Simulation summary

DD-RSH-CAM predicts that a neutral lead vacancy (V_{Pb}) (next to 7 F) in hexagonal Pb7F12Cl2 (space group P-6) (supercell of 42 atoms) has a calculated widest gap near the Fermi level of 4.043 eV and a calculated gap between filled and empty levels of 4.043 eV.
HSE12s predicts that MoCl4 (space group C2/m) has a calculated band gap of 1.05 eV.
r2SCAN+rVV10+SOC gives a neutral tantalum-on-niobium antisite defect (Ta_{Nb}) (site 1 of 2) in monoclinic MoNb2TaS8 (space group Cm) (supercell of 24 atoms) a density of states within about 0.4 eV of the Fermi level of 0.514 states/eV per atom.
HISS gives a film with its surfaces parallel to the (110) planes of FeLiCs2Cl6 (thickness of about 14 Å, with substitution of the outermost Cl by F) a largest spin moment on one atom of 4.237 μB.
PBEsol predicts that Si substituting for Tl (6-fold site) in Nb2Tl5S4Cl9 (space group Immm) (1 in 10) has a calculated gap between filled and empty levels of 0.508 eV.
PBEsol gives the (11-20) face of trigonal BiCo2O6 (space group P-31m) (7.3 Å thick) (remark: doubtful) a surface energy of 1.26 J/m2.
r2SCAN predicts that a neutral zirconium vacancy (Vac_{Zr}) in monoclinic VZrO4 (space group C2/m) (vs. pure elements, 36 atoms/cell) (remark: doubtful: two programs disagree under PBEsol) has a defect formation energy of 8.91 eV.
PBEsol predicts that scandium replacing titanium (Sc_{Ti}) in hexagonal Au3Ni2Ti3 (space group P-62m) (on 1 of 9 sublattice sites) has a substitution energy of -0.60 eV.
HSE06 gives monoclinic Cd2Ba4As3P (space group Cm) a calculated band gap of 1.36 eV.
HSE06 predicts that the (010) face of orthorhombic Au4Pd3 (space group Immm) (7.9 Å thick) (remark: doubtful: it includes the strain energy of another functional's geometry) has a surface energy of 1.32 J/m2.
r2SCAN+rVV10 gives monoclinic PdPtS4 (space group P2_1/c) a calculated widest gap near the Fermi level of 0.514 eV and a calculated gap between filled and empty levels of 0.514 eV.
LDA gives a neutral tantalum vacancy (V_{Ta}) in hexagonal WTaSe3Te (space group P-6m2) (supercell of 36 atoms) a density of states within about 0.4 eV of the Fermi level of 0.356 states/eV per atom.
r2SCAN predicts that the (110) face of tetragonal Pd2GeSi (space group P4mm) (14.5 Å thick) (remark: doubtful) has a work function of 4.70 eV.
HSE06 predicts that the (010) face of monoclinic Ag2Ba4N (space group P2_1/m) (11.5 Å thick) (remark: doubtful: it includes the strain energy of another functional's geometry) has a surface energy of 0.30 J/m2.
vdW-DF-C09 predicts that the (001) face of tetragonal VCs2F4 (space group I4/mmm) (21.9 Å thick) (remark: not the ground state; doubtful: it includes the strain energy of another functional's geometry) has a surface energy of 0.24 J/m2.
optB86b-vdW predicts that the (100) face of tetragonal Al2Cu5Si (space group I4/mmm) (9.4 Å thick) has a work function of 4.66 eV.